Simulation summary

Q: What does HSE06-D3(BJ)//r2SCAN+rVV10 with a ωB97M-V cluster correction give for the etch step (*O)3Si(CH3) + HF(g) + H2O(g) → (*O)2SiF(CH3) + *OH + H2O(g) (HF breaking the Si-O back bond, with H2O as the proton's relay) on (101) face of α-cristobalite SiO2 carrying 4.9 Si-CH3 per nm² (1.63 nm² cell) (remark: r2SCAN+rVV10 missed its lab check on barriers; a better way to the gas may need less)?
A: The largest forward energy span between any two states of the reaction profile, including desorption is 1.41 eV.

Q: What does rev-vdW-DF2//r2SCAN+rVV10 give for the etch step *Zn + *SH + HCl(g) → *Zn-Cl + H2S(g) (HCl turning SH into H2S; once the site has reacted with 1 HCl) on zinc blende ZnS(110), unpassivated (1.22 nm² cell) (remark: not checked against measurements; a barrierless path may exist; a better way to the gas may need less; a higher saddle may lie on the way)?
A: The effective activation energy Ea,eff (largest uphill climb from any state to a later one, desorption included) is 0.89 eV.

Task: estimate the RPBE//r2SCAN+rVV10 result for the ligand transfer F* + AlCl(CH3)2 → Cl* + AlF(CH3)2, which hands Cl to a top Zn atom (originally bonded to 5 F; already with 1 Cl in place of as many F) on ZnF2(110) facet (1.65 nm² cell) (remark: r2SCAN+rVV10 missed its lab check on barriers; a higher saddle may lie on the way; a lower path may exist; other bonds change too; the product has a lower form).
Answer: effective activation energy Ea,eff (largest uphill climb from any state to a later one, desorption included) 0.72 eV

Task: estimate the r2SCAN+rVV10 result for the reaction O-Hf(NMe2)3* + H2O → O-Hf(NMe2)2(OH)* + HNMe2 (co-reactant's ligand exchange; following O-H* + Hf(NMe2)4 → O-Hf(NMe2)3* + HNMe2; the grafted Hf is bonded to two O and one OH of the surface) on hydroxylated monoclinic HfO2(001), with 7.6 bridging OH per nm² (1.06 nm² cell) (remark: this method missed its lab check on barriers; the path ends above the lowest product, and the step's own rise may be far lower).
Answer: maximum uphill energy along the full pathway through desorption, from any state to any later one 1.04 eV